Relaxed structures from a DFT study of the etch step (*N)2(*NH)SiF + HF(g) + H2O(g) → (*N)(*NH)SiF2 + *NH + H2O(g) (HF breaking the Si-N back bond (to *N), with H2O as the proton's relay) on amorphous Si3N4 with 4.3 NH2 and 4.3 NH per nm²

They can include metastable forms, forms that only their symmetry keeps from distorting, and reference structures, such as a clean host or a free molecule. Many lattices were held, and may come from another functional. Learned potentials proposed many of the starting structures, and made any amorphous part.

A slab (2 F, 29 H, 45 N, 1 O and 31 Si atoms), relaxed in r2SCAN+rVV10 with the first 39 atoms held:
108
Lattice="10.7284 0 0 0.5929 10.8538 0 0 0 22.5" pbc="T T F"
H 2.188 4.547 6
H 5.754 2.33 6.18
H 10.494 4.261 6.169
H 3.997 7.335 6.398
H 6.981 8.052 6.418
H 3.483 2.948 6.589
H 6.258 10.457 6.727
H 5.228 4.859 6.786
Si 1.007 4.577 6.898
H 1.956 8.568 7.009
H 10.335 1.802 7.179
N 3.734 6.919 7.282
Si 5.192 1.868 7.478
N 3.711 2.662 7.536
N 8.811 6.255 7.483
H 2.967 10.382 7.474
N 5.474 0.144 7.553
H 8.732 0.884 7.606
H 11.187 8.916 7.608
N 0.959 6.191 7.706
Si 7.428 7.49 7.714
N 8.138 0.096 7.828
Si 4.791 5.75 7.882
Si 2.231 7.385 7.867
N 10.335 8.554 8.019
N 1.193 3.546 8.275
Si 10.277 6.88 8.401
N 3.258 10.443 8.433
Si 10.619 2.415 8.501
N 6.178 6.616 8.522
Si 6.697 0.455 8.707
N 6.376 2.136 8.839
Si 2.889 3.427 8.774
Si 9.291 9.658 8.783
Si 8.696 4.95 8.914
N 7.897 8.588 8.904
N 9.094 3.269 8.985
N 3.942 4.813 9.137
N 2.371 7.853 9.543
Si 2.272 0.799 9.614
N 0.551 1.143 9.554
Si 3.478 9.26 9.632
Si 7.495 3.037 9.814
N 9.804 5.952 9.788
N 7.269 4.741 9.882
N 3.086 2.269 10.002
N 4.976 8.635 9.995
Si 6.632 8.924 10.035
Si 6.422 6.205 10.22
N 7.105 10.539 10.34
N 9.649 10.545 10.301
Si 3.915 5.091 10.827
N 3.427 10.564 10.806
Si 10.543 0.256 10.882
Si 1.958 7.063 11.114
N 7.009 7.608 11.102
N 5.004 6.281 11.239
N 2.293 5.33 11.298
N 7.784 2.453 11.432
Si 9.999 5.76 11.462
Si 8.436 10.343 11.497
Si 3.643 2.461 11.63
N 4.654 3.793 11.63
Si 4.712 7.944 11.614
N 0.973 9.67 11.584
N 11.096 7.053 11.757
N 10.477 4.122 11.886
N 3.039 7.993 12.14
N 4.731 1.267 12.218
N 10.5 1.35 12.25
Si 9.432 2.736 12.237
N 8.957 8.882 12.336
Si 4.369 10.696 12.263
Si 6.428 1.738 12.445
Si 1.42 4.268 12.433
Si 10.632 8.583 12.418
H 5.005 4.09 12.535
N 8.659 6.024 12.471
Si 7.908 7.534 12.544
N 2.222 2.718 12.586
N 5.268 9.281 12.591
Si 2.134 9.357 12.839
N 7.375 0.401 12.894
Si 1.293 1.402 13.235
N 2.935 10.828 13.31
H 8.609 5.523 13.369
H 5.708 9.073 13.487
F 6.302 2.759 13.681
H 7.744 10.64 13.667
N 0.845 8.834 13.862
N 9.022 2.868 13.992
N 1.348 4.854 14.043
N 7.092 7.679 14.065
H 8.364 2.132 14.245
H 0.673 5.562 14.323
H 8.639 3.814 14.405
H 6.806 6.773 14.434
H 9.914 2.621 14.49
H 2.231 5.038 14.503
H 0.851 8.148 14.606
N 0.781 1.821 14.836
H 7.747 8.04 14.756
F 8.229 5.03 14.972
H 1.321 2.567 15.259
H 9.317 6.068 15.343
H 0.696 1.037 15.472
O 10.025 6.764 15.478
H 10.191 6.754 16.424

A slab (2 F, 29 H, 45 N, 1 O and 31 Si atoms), relaxed in r2SCAN+rVV10 with the first 39 atoms held:
108
Lattice="10.7284 0 0 0.5929 10.8538 0 0 0 22.5" pbc="T T F"
H 2.188 4.547 6
H 5.754 2.33 6.18
H 10.494 4.261 6.169
H 3.997 7.335 6.398
H 6.981 8.052 6.418
H 3.483 2.948 6.589
H 6.258 10.457 6.727
H 5.228 4.859 6.786
Si 1.007 4.577 6.898
H 1.956 8.568 7.009
H 10.335 1.802 7.179
N 3.734 6.919 7.282
Si 5.192 1.868 7.478
N 3.711 2.662 7.536
N 8.811 6.255 7.483
H 2.967 10.382 7.474
N 5.474 0.144 7.553
H 8.732 0.884 7.606
H 11.187 8.916 7.608
N 0.959 6.191 7.706
Si 7.428 7.49 7.714
N 8.138 0.096 7.828
Si 4.791 5.75 7.882
Si 2.231 7.385 7.867
N 10.335 8.554 8.019
N 1.193 3.546 8.275
Si 10.277 6.88 8.401
N 3.258 10.443 8.433
Si 10.619 2.415 8.501
N 6.178 6.616 8.522
Si 6.697 0.455 8.707
N 6.376 2.136 8.839
Si 2.889 3.427 8.774
Si 9.291 9.658 8.783
Si 8.696 4.95 8.914
N 7.897 8.588 8.904
N 9.094 3.269 8.985
N 3.942 4.813 9.137
N 2.371 7.853 9.543
Si 2.274 0.8 9.614
N 0.551 1.142 9.555
Si 3.48 9.259 9.63
Si 7.495 3.037 9.813
N 9.801 5.959 9.791
N 7.269 4.74 9.881
N 3.078 2.275 10.012
N 4.977 8.631 9.989
Si 6.632 8.922 10.034
Si 6.421 6.203 10.219
N 7.104 10.538 10.34
N 9.647 10.544 10.3
Si 3.911 5.092 10.827
N 3.435 10.564 10.801
Si 10.541 0.251 10.877
Si 1.959 7.064 11.111
N 7.01 7.604 11.101
N 5.003 6.28 11.236
N 2.282 5.333 11.275
N 7.784 2.452 11.43
Si 10.004 5.755 11.464
Si 8.437 10.341 11.497
Si 3.635 2.462 11.645
Si 4.711 7.942 11.609
N 0.978 9.667 11.577
N 4.636 3.8 11.651
N 11.105 7.045 11.776
N 10.49 4.112 11.86
N 3.042 7.993 12.133
N 4.733 1.27 12.22
Si 9.435 2.745 12.224
N 10.486 1.342 12.25
N 8.964 8.879 12.33
Si 4.38 10.694 12.255
Si 6.432 1.739 12.448
Si 1.442 4.28 12.431
Si 10.637 8.584 12.419
N 8.667 6.024 12.478
Si 7.913 7.534 12.539
N 2.209 2.71 12.61
H 4.958 4.106 12.564
N 5.27 9.277 12.583
Si 2.143 9.355 12.833
N 7.376 0.398 12.895
Si 1.279 1.379 13.214
N 2.946 10.826 13.297
H 8.645 5.548 13.391
H 5.768 9.093 13.455
F 6.312 2.756 13.687
H 7.747 10.635 13.668
N 0.85 8.853 13.861
N 9.029 2.91 13.978
N 1.52 4.98 13.99
N 7.096 7.719 14.054
H 0.996 5.823 14.198
H 8.379 2.178 14.259
H 8.656 3.873 14.402
H 6.592 6.887 14.352
H 9.92 2.705 14.48
H 0.846 8.195 14.629
N 0.747 1.742 14.832
H 1.45 4.347 14.774
H 7.797 7.876 14.779
F 8.335 5.044 15.01
H 0.27 0.941 15.242
H 1.525 1.961 15.447
H 9.373 6.144 15.379
O 9.994 6.915 15.518
H 10.081 6.987 16.473
